{"compound": "Pb2SnTiO6", "space_group": "P4mm", "system": "started as Cm", "method": "MACE-MPA-0 (machine-learned potential)", "energy per atom referenced to the P4mm structure [meV atom⁻¹]": 0.00}
{"compound": "cubic HfBaS3", "method": "DFT (PBE)", "energy per atom referenced to the P4mm structure [meV atom⁻¹]": 0.00}
{"compound": "rhombohedral TiBaO3", "method": "DFT-LDA", "energy per atom referenced to the P4mm structure [meV atom⁻¹]": -0.35}
{"compound": "cubic ZrPbO3", "space_group": "#221", "system": "relaxed from Pmmm", "method": "DFT (PBEsol)", "remark": "doubtful: it includes the strain energy of another functional's geometry", "energy per atom referenced to the P4mm structure [meV atom⁻¹]": 25.10}